{"formula": "Y2AlGaO6", "sg": "R3", "xc": "PBE0", "calculated band gap [eV]": 6.0}
{"formula": "In3GaP2As2", "sg": "R3m", "xc": "PET-OMAD-S (machine-learned potential)", "elastic constant C44 [GPa]": 25.30, "Poisson's ratio (Hill average)": 0.295, "Vickers hardness (empirical estimate) [GPa]": 4.350, "longitudinal speed of sound in a polycrystal [km/s]": 4.405, "transverse speed of sound in a polycrystal [km/s]": 2.375, "elastic Debye temperature [K]": 268.4}